Computed values

HfSiC2 (space group R3m) (biaxially strained by -2.4% in the (0001) plane) was studied in MACE-MPA-0 (machine-learned potential), where its strain energy per atom equals 12.69 meV per atom and its average in-plane stress (σxx + σyy)/2 (tensile > 0) equals -6.574 GPa.
SiGe (space group Pmma) (-1.5% biaxial strain in (001), no Poisson relaxation) was studied in PET-OMat-S (machine-learned potential), where its strain energy per atom equals 5.357 meV per atom and its average in-plane stress (σxx + σyy)/2 (tensile > 0) equals -2.687 GPa.
zinc-blende ZnO (biaxially strained by +3% in the (111) plane) was studied in DFT (LDA), where its strain energy per atom equals 16.26 meV per atom and its average in-plane stress (σxx + σyy)/2 (tensile > 0) equals 7.491 GPa.
Within GFN1-xTB (tight binding), B2NP (space group P-4m2) (-1% uniaxial strain parallel to [001]) is found to have a strain energy per atom of 1.080 meV per atom and a tension-positive uniaxial stress of -3.883 GPa.
fcc Au (biaxially strained by -2% in the (001) plane) was studied in EAM (force field), where its strain energy per atom equals 3.371 meV per atom and its average in-plane stress (σxx + σyy)/2 (tensile > 0) equals -1.700 GPa.
Within PW91, KTaO3 (space group Pm-3m) (+2% biaxial strain in (001), no Poisson relaxation) is found to have a strain energy per atom of 14.57 meV per atom and an average in-plane stress (σxx + σyy)/2 (tensile > 0) of 8.746 GPa.
Within PBE+D3(BJ), delta-HAlO2 (space group Pmn21) (+3% biaxial strain in (001), no Poisson relaxation) is found to have a strain energy per atom of 16.24 meV per atom and an average in-plane stress (σxx + σyy)/2 (tensile > 0) of 11.18 GPa.
Within non-SCC DFTB (tight binding), wurtzite BN (biaxially strained by -1.2% in the (10-10) plane) is found to have a strain energy per atom of 4.329 meV per atom and an average in-plane stress (σxx + σyy)/2 (tensile > 0) of -9.383 GPa.
TiSiC2 (space group R3m) (biaxially strained by -1% in the (0001) plane) was studied in WC, where its strain energy per atom equals 3.133 meV per atom and its average in-plane stress (σxx + σyy)/2 (tensile > 0) equals -4.213 GPa.
alpha-GeTe (space group R3m) (uniaxial strain ∥ [1-100]: -3%, transverse dimensions constant) was studied in DFT-PBEsol, where its strain energy per atom equals 8.373 meV per atom and its tension-positive uniaxial stress equals -3.364 GPa.
Li2O (space group Fm-3m) (shear strain of +1.5% between the [001] and [110] directions) was studied in PET-OMat-S (machine-learned potential), where its strain energy per atom equals 0.328 meV per atom and its shearing stress (τ) equals 0.874 GPa.
zinc-blende ZnSe (space group F-43m) (-0.8% biaxial strain in the (001) plane) was studied in SevenNet-0 (machine-learned potential), where its strain energy per atom equals 0.572 meV per atom and its average in-plane stress (σxx + σyy)/2 (tensile > 0) equals -0.487 GPa.
rock-salt NaBr (biaxially strained by +2% in the (111) plane) was studied in DFT-PBEsol, where its strain energy per atom equals 1.603 meV per atom and its average in-plane stress (σxx + σyy)/2 (tensile > 0) equals 0.660 GPa.
Within PET-MAD-S 1.6 (machine-learned potential), cubic ZnTe (+3% uniaxial strain parallel to [111]) is found to have a strain energy per atom of 6.317 meV per atom and a tension-positive uniaxial stress of 2.306 GPa.
KLiTe (space group P4/nmm) (-1% uniaxial strain parallel to [001]) was studied in DFT-PBEsol, where its strain energy per atom equals 0.304 meV per atom and its tension-positive uniaxial stress equals -0.241 GPa.
Mg2SiO4 (space group Fd-3m) (+0.8% uniaxial strain along [001]) was studied in DFT-PBEsol, where its strain energy per atom equals 0.446 meV per atom and its tension-positive uniaxial stress equals 2.113 GPa.
Mg2Si (space group Fm-3m) (+0.5% biaxial strain in the (110) plane) was studied in DFT-PBEsol, where its strain energy per atom equals 0.428 meV per atom and its average in-plane stress (σxx + σyy)/2 (tensile > 0) equals 0.654 GPa.
Within vdW-DF2, TiSb2 (space group I4/mcm) (biaxially strained by +0.5% in the (001) plane) is found to have a strain energy per atom of 0.649 meV per atom and an average in-plane stress (σxx + σyy)/2 (tensile > 0) of 0.577 GPa.
gamma-TiCu (space group P4/nmm) (biaxially strained by -1.2% in the (110) plane) was studied in SevenNet-0 (machine-learned potential), where its strain energy per atom equals 3.321 meV per atom and its average in-plane stress (σxx + σyy)/2 (tensile > 0) equals -3.151 GPa.
NiAs-type IrSn (+1.6% biaxial strain in (0001), no Poisson relaxation) was studied in PET-OMat-S (machine-learned potential), where its strain energy per atom equals 9.227 meV per atom and its average in-plane stress (σxx + σyy)/2 (tensile > 0) equals 4.443 GPa.
Within PET-MAD-S 1.6 (machine-learned potential), clausthalite (PbSe) (biaxially strained by -1% in the (111) plane) is found to have a strain energy per atom of 0.975 meV per atom and an average in-plane stress (σxx + σyy)/2 (tensile > 0) of -0.550 GPa.
Ag (space group Fm-3m) (shear strain of +1.5% between the [110] and [001] directions) was studied in PET-MAD-S 1.6 (machine-learned potential), where its strain energy per atom equals 0.501 meV per atom and its shearing stress (τ) equals 0.630 GPa.
PbTiO3 (space group P4mm) (biaxially strained by +1.5% in the (001) plane) was studied in DFT-PBEsol, where its strain energy per atom equals 2.946 meV per atom and its average in-plane stress (σxx + σyy)/2 (tensile > 0) equals 2.747 GPa.
Within DFT (LDA), GaBP2 (space group R3m) (shear strain of +1.8% between the [0001] and [1-100] directions) is found to have a strain energy per atom of 1.175 meV per atom and a shearing stress (τ) of 1.355 GPa.